Ca<sub>3</sub>Cu<sub>4</sub>Zn<sub>4</sub> (space group Immm, orthorhombic) | r2SCAN | Ca 3d PDOS at E<sub>F</sub> (states/eV/Ca atom): 0.48 | Cu 3d PDOS at E<sub>F</sub> (states/eV/Cu atom): 0.067 | Zn 3d PDOS at E<sub>F</sub> (states/eV/Zn atom): 0.007
LaRhSi (space group P2<sub>1</sub>3, cubic) | r2SCAN | La 5d PDOS at E<sub>F</sub> (states/eV/La atom): 0.35 | La 4f PDOS at E<sub>F</sub> (states/eV/La atom): 0.044 | Rh 4d PDOS at E<sub>F</sub> (states/eV/Rh atom): 0.22 | Si 3p PDOS at E<sub>F</sub> (states/eV/Si atom): 0.22
Sr2Ga2Ge3 (space group Cmcm) | r2SCAN | Sr 4d PDOS at E<sub>F</sub> (states/eV/Sr atom): 0.28 | Ga 4s PDOS at E<sub>F</sub> (states/eV/Ga atom): 0.13 | Ga 4p PDOS at E<sub>F</sub> (states/eV/Ga atom): 0.23 | Ge 4s PDOS at E<sub>F</sub> (states/eV/Ge atom): 0.059 | Ge 4p PDOS at E<sub>F</sub> (states/eV/Ge atom): 0.27
MgPt<sub>7</sub>Sb<sub>2</sub> (space group I4/mmm, tetragonal) | r2SCAN | Pt 5d PDOS at E<sub>F</sub> (states/eV/Pt atom): 0.38 | Sb 5s PDOS at E<sub>F</sub> (states/eV/Sb atom): 0.050 | Sb 5p PDOS at E<sub>F</sub> (states/eV/Sb atom): 0.35